Ni₃La₃Sb₄ [No. 220] | a learned potential, quasi-harmonic to first order, on a structure that the potential relaxed and DFT didn't | MLIP-predicted CLTE at T = 300 K, averaged over the three axes: 12.7 ppm/°C | linear thermal expansivity α averaged over 300–1000 K with a machine-learned force field: 12.9 ppm/°C | MLIP-predicted mode-averaged Gruneisen parameter at T = 300 K: 1.78 | thermal pressure coefficient at 300 K from a machine-learning potential: 3.13 MPa/K | linear thermal expansion coefficient along the a axis at 300 K from a machine-learning potential: 12.7 ppm/°C | b-axis CTE at 300 K (ML potential): 12.7 ppm/°C